DFT results

crystal, symmetry, system, method, result
Ti2La3N3O4, "I-4m2, #119", -1.5% (001) biaxial strain, CHGNet 0.3.0 (machine-learned potential), "energy relative to the unstrained cell 4.180 meV/atom; mean in-plane stress, positive in tension -3.591 GPa"
MnLi2Cl4, "Fmmm, #69", +3% (001) biaxial strain, MACE-MPA-0 (machine-learned potential), "energy relative to the unstrained cell 6.393 meV/atom; mean in-plane stress, positive in tension 1.537 GPa"
fluoroperovskite cesium calcium fluoride, -, shear strain of +1.12% between the [110] and [001] directions, SevenNet-0 (machine-learned potential), energy relative to the unstrained cell 0.174 meV/atom; shear stress 0.259 GPa
ordered GaAs0.8Sb0.2, "R3m, #160", +2.4% [0001] uniaxial strain, GFN1-xTB (tight binding), "energy relative to the unstrained cell 3.992 meV/atom; uniaxial stress, positive in tension 2.129 GPa"
W3Mo2Si10, C2/m, +3% uniaxial strain along [010], SevenNet-0 (machine-learned potential), "energy relative to the unstrained cell 5.795 meV/atom; uniaxial stress, positive in tension 4.447 GPa"
Pb8ZnPd, "C222, #21", +1.6% (010) biaxial strain, PET-OMAD-S (machine-learned potential), "energy relative to the unstrained cell 2.158 meV/atom; mean in-plane stress, positive in tension 0.775 GPa"
TaV2CN2, Amm2, -0.8% biaxial strain in the (001) plane, PET-OMAD-S (machine-learned potential), "energy relative to the unstrained cell 2.387 meV/atom; mean in-plane stress, positive in tension -5.333 GPa"
Bi3AsSe6, -, "two-dimensional (2D) nanosheet, uniaxially strained by +2.4% along a shortest lattice vector", DFT-PBE, "energy relative to the unstrained cell 2.997 meV/atom; uniaxial stress, positive in tension 1.437 N/m"
ordered In0.5Ga0.5Sb, "P3m1, #156", -3% (10-10) biaxial strain, PET-MAD-S 1.6 (machine-learned potential), "energy relative to the unstrained cell 16.66 meV/atom; mean in-plane stress, positive in tension -2.891 GPa"
ordered NaTa0.5Nb0.5O3, "R-3, #148", -1% [0001] uniaxial strain, DFT (LDA), "energy relative to the unstrained cell 0.767 meV/atom; uniaxial stress, positive in tension -2.165 GPa"
Mg2SSe, P-4m2, +2% biaxial strain in the (001) plane, r2SCAN+rVV10, "energy relative to the unstrained cell 2.737 meV/atom; mean in-plane stress, positive in tension 0.882 GPa"
NbP (niobium phosphide), "I4_1md, #109", "+1.5% biaxial strain in (100), no Poisson relaxation", DFT-PBE, "energy relative to the unstrained cell 9.199 meV/atom; mean in-plane stress, positive in tension 5.872 GPa"